Calculated properties

r2SCAN+rVV10 with HSE06 band edges gives Fm-3m ZrN(100) on F-43m ZnS(110) (remark: this method failed a lab check: a barrier's change between two metals on one substrate) a Schottky barrier Φn of 0.641 eV and a Schottky barrier Φp of 2.76 eV. r2SCAN+rVV10 gives rock-salt KI(100) grown on cubic RbI(100), coincidence cell 2 an interface separation energy of 0.147 J/m², a minimum interfacial distance of 3.83 Å and an interface dipole potential step ΔV of 0.170 eV. r2SCAN+rVV10 with HSE06 band edges gives rock-salt MgO(100) grown on 2H-AgAlO2(10-10) a barrier height for holes going from MgO to AgAlO2 of 0.106 eV and a barrier height for electrons going from AgAlO2 to MgO of 3.92 eV. r2SCAN+rVV10 gives hexagonal Ti(0001) grown on cubic C(100), coincidence cell 3 (remark: this method failed a lab check: work of separation) an interface separation energy of 5.91 J/m². r2SCAN+rVV10 with HSE06 band edges gives hexagonal GaN(10-10) grown on cubic BeS(110) a barrier height for holes going from GaN to BeS of -0.519 eV and a barrier height for electrons going from BeS to GaN of -1.40 eV. r2SCAN+rVV10 with HSE06 band edges gives Fm-3m NaCl(100) on Pm-3m SrTiO3(100), fit 2 a barrier height for holes going from NaCl to SrTiO3 of -0.640 eV and a barrier height for electrons going from SrTiO3 to NaCl of 2.71 eV. DFT (r2SCAN) gives an AlCa gate on a-HfSiO4 (remark: a learned potential made the glass; this method failed a lab check: effective work function on HfO₂) an effective gate work function φm,eff of 3.47 eV. r2SCAN+rVV10 predicts that trigonal NiTe2(0001) grown on cubic ZnS(111)A (remark: this method failed a lab check: work of separation) has an interface separation energy of 0.474 J/m². DFT (r2SCAN) gives TiTaVCr3 (space group #160) a formation energy per atom of -0.01 eV atom⁻¹. HSE06 + spin-orbit coupling predicts that In0.3125Ga0.6875As/In0.4375Al0.5625As0.5P0.5 on In0.2Ga0.8As(001) has a barrier height for electrons going from In0.3125Ga0.6875As to In0.4375Al0.5625As0.5P0.5 of 0.592 eV, a barrier height for holes going from In0.3125Ga0.6875As to In0.4375Al0.5625As0.5P0.5 of 0.554 eV, a calculated bandgap of In0.3125Ga0.6875As of 0.826 eV and a calculated bandgap of In0.4375Al0.5625As0.5P0.5 of 1.97 eV. r2SCAN+rVV10 with HSE06 band edges gives cubic NaF(100) grown on PbFCl-type NdOCl(001) (remark: 4f levels left out) a barrier height for holes going from NaF to NdOCl of -0.349 eV and a barrier height for electrons going from NdOCl to NaF of 2.55 eV. HSE06 + spin-orbit coupling predicts that the InGaAs (12.5% In)/Al0.25Ga0.75As0.5625Sb0.4375 heterojunction (substrate: GaAs(001)) has a barrier height for electrons going from In0.125Ga0.875As to Al0.25Ga0.75As0.5625Sb0.4375 of 0.461 eV, a barrier height for holes going from In0.125Ga0.875As to Al0.25Ga0.75As0.5625Sb0.4375 of -0.424 eV, a calculated bandgap of In0.125Ga0.875As of 1.09 eV and a calculated bandgap of Al0.25Ga0.75As0.5625Sb0.4375 of 1.13 eV.